DFT results

orthorhombic Cr2PAs [No. 31] by PBEsol -> total magnetic moment per atom 0.1 μB/atom